First-principles data

At the SevenNet-0 (machine-learned potential) level, ZnFe₂Ti [P4/mmm] (remark: doubtful: it relaxed to a cell whose proportions differ from the given one's by over 8%) shows an enthalpy of formation of -0.2 eV/atom.
At the DFT-PBEsol level, PAsTe₃ [P2₁/m] shows an enthalpy of formation of 0.1 eV/atom.
According to DFT-PBEsol, Sn₂Pd₂Nd [I4/mmm] has an enthalpy of formation of -0.7 eV/atom.
According to DFT-PBEsol, Pt₃Ti₂ [Cmcm] has an enthalpy of formation of -0.9 eV/atom.
At the DFT-PBEsol level, CuUKTe₃ [Cmcm] shows an enthalpy of formation of -0.6 eV/atom.
At the DFT-PBEsol level, CuSr₂LiO₄ [P4/mmm] shows an enthalpy of formation of -2.0 eV/atom.
According to DFT-PBEsol, CaMgCoGa2 [P4/mmm] has an enthalpy of formation of -0.3 eV/atom.
At the PET-OMAD-S (machine-learned potential) level, Y2Hg2In [P4/mbm] shows an enthalpy of formation of -0.6 eV/atom.
At the DFT-r2SCAN level, Ni₂TiZrSi₂ [P4̄m2] shows an enthalpy of formation of -0.8 eV/atom.
At the DFT-PBEsol level, Al₄InP₄As [I4̄] shows an enthalpy of formation of -0.5 eV/atom.
At the DFT-HSE06 level, Al₃SiCP₂N [Pm] (remark: doubtful: it includes the strain energy of another functional's geometry) shows an enthalpy of formation of -0.6 eV/atom.
At the rev-vdW-DF2 level, MoWS₂Se₂ [P3m1] shows an enthalpy of formation of -0.8 eV/atom.
According to WC, SnGe₄Pb [P3m1] (remark: doubtful: it includes the strain energy of another functional's geometry) has an enthalpy of formation of 0.1 eV/atom.
At the WC level, BiAg₂KCl₆ [R3̄] shows an enthalpy of formation of -1.1 eV/atom.
At the DFT-HSE06 level, NbFe2Ni8 [C2/m] (remark: doubtful: it includes the strain energy of another functional's geometry) shows an enthalpy of formation of -0.1 eV/atom.
According to DFT (LDA), dizirconium silicide [I4/mcm] (remark: doubtful: it includes the strain energy of another functional's geometry) has an enthalpy of formation of -0.8 eV/atom. Experiment gives it a formation enthalpy of -210 kJ/mol (298 K).
According to SevenNet-l3i5 (machine-learned potential), SrLaO4 [C2/m] (C2/m order with 64% unlike pairs) has an enthalpy of formation of -2.4 eV/atom.
At the PET-OMat-S (machine-learned potential) level, Sr₄SbAsBr₂ [I4̄m2] shows an enthalpy of formation of -1.6 eV/atom.
According to DFT-PBEsol, Pt₃Nb [Pm3̄m] has an enthalpy of formation of -0.5 eV/atom.
According to RPA@r²SCAN, InMgB₄ [P6/mmm] has an enthalpy of formation of 0.2 eV/atom.
According to PET-OMat-S (machine-learned potential), InB6As7 [R3] has an enthalpy of formation of 0.1 eV/atom.
According to DFT (LDA), C3H9ClPb [P21/m] (remark: doubtful: it includes the strain energy of another functional's geometry) has an enthalpy of formation of -0.3 eV/atom.
According to DFT-r2SCAN, Sr₂Ba₂Sb₂O [I4/mmm] has an enthalpy of formation of -1.9 eV/atom.
At the DFT-r2SCAN level, ZnCd₃S₃Se [P4/mmm] shows an enthalpy of formation of -0.6 eV/atom.